Calculated properties

plumbic oxide (PbO2) (space group Pnma, No. 62), Si(O) center (4-fold site), substitution level 1/16 by SevenNet-l3i5 (machine-learned potential) → energy of substitution -4.7 eV
CsRbCu2F6 (space group I422) by r2SCAN → formation energy -2.3 eV atom⁻¹
Bi5SbS3Te6, two-dimensional structure by PBEsol (remark: doubtful) → EA 4.5 eV
rocksalt neptunium monoantimonide, (001) facet, film thickness 15.3 Å by PBEsol → mean nearest-neighbour distance 3.022 angstrom, film thickness t from the outermost nuclear positions 12.59 angstrom, min. internuclear distance 2.972 angstrom
MgMn2P2O8F2 (space group P1), neutral Mn vacancy (site 2 of 2), 30-atom cell, from the pure elements by HSE06 (remark: doubtful) → ΔEf 9.9 eV
Cs2BeO2 (space group C2/m, No. 12) by r2SCAN → electron effective mass 0.42 m_e
Y2MnNi3Ga4 (space group P-4m2, No. 115), neutral V(Ga) center (site 2 of 3), 30-atom simulation cell by r2SCAN → average outward breathing displacement of the defect's nearest neighbours -0.752 angstrom, maximum atomic displacement in the host lattice 0.755 angstrom
Mo3Zn (space group Pm-3n, No. 223), neutral O(i) center, 32-atom supercell, Mo-rich conditions by r2SCAN → ΔEf 0.0 eV
AuHgS (space group C2/m, No. 12) by HSE06 → calculated bandgap 1.5 eV
MgY2Cu2 (space group P4/mbm, No. 127), neutral Mg(Y) center, 30 atoms per supercell, pure elements as reference by HSE06 (remark: doubtful: it includes the strain energy of another functional's geometry) → ΔEf 0.5 eV
Mg5In4Ga (space group P4/mmm, No. 123), Pb(In) center (site 2 of 2), substitution level 1/16 by TASK (remark: doubtful) → density of states within about 0.4 eV of the Fermi energy 0.299 states/eV per atom
NiAu4Ag (space group P4/mmm, No. 123) by PBEsol → formation energy 0.0 eV atom⁻¹
InSn (space group Pmmn, No. 59), (001) facet, film thickness 13.4 Å by HISS → calculated bandgap 0.0 eV [measured: bulk InSn (phase not stated): band gap 0 eV (a metal, no gap)]
Hf4Nb2TiC7 (space group Imm2, No. 44), N(C) center (site 3 of 7), substitution level 1/14 by PET-OMat-S (machine-learned potential) → energy of substitution -2.1 eV
RuCo2Ni (space group Pmm2, No. 25), Mn(Co) center (next to 6 Co, 2 Ni and 4 Ru), substitution level 1/16 by PBEsol (remark: doubtful) → density of states within about 0.4 eV of the Fermi energy 1.267 states/eV per atom, spin polarization ratio near the Fermi energy -11.00 %, net spin magnetization integrated over the cell 24.23 Bohr magnetons, maximum spin magnetic moment on a single atom 1.983 Bohr magnetons
AgP2VS6, Sb(P) center in a sheet, substitution level 1/4 by TASK (remark: not the ground state; doubtful) → IP 6.2 eV
Hf2Zr2GaSi (space group C2, No. 5) by PET-MAD-S 1.6 (machine-learned potential) → bulk modulus B0 104 GPa
WZnAl2 (space group I-4m2, No. 119), (100) facet, film thickness 9.2 Å by LDA → work function Φ 4.6 eV
Ti3Cr3Si2 (space group R32, No. 155) by LDA (remark: doubtful: it includes the strain energy of another functional's geometry) → formation energy -0.4 eV atom⁻¹
Pd2Au2Cu (space group C2/m), Cd substituting for Pd (next to 7 Au, 3 Cu and 2 Pd), 8.33% Cd by BEEF-vdW (remark: doubtful: the average over energy may be far from the value at the Fermi level itself, and can even change the other way) → density of states within about 0.4 eV of the Fermi energy 0.416 states/eV per atom
Hf3Zn3N (space group Fd-3m, No. 227), La(Hf) center, substitution level 1/12 by r²SCAN+SOC → density of states within about 0.4 eV of the Fermi energy 0.548 states/eV per atom
La2Au3GaAl4 (space group P-4m2) by PET-MAD-S 1.6 (machine-learned potential) → bulk modulus B0 94 GPa
PdZnIn4 (space group P4/mmm, No. 123), (101) facet, film thickness 11.1 Å by HSE06 (remark: doubtful: it includes the strain energy of another functional's geometry) → surface energy σ 0.7 J/m²
Sc3Pt2Sn3 (space group P31m, No. 157), neutral Sc(Sn) center, 24-atom simulation cell by PBEsol → density of states within about 0.4 eV of the Fermi energy 0.512 states/eV per atom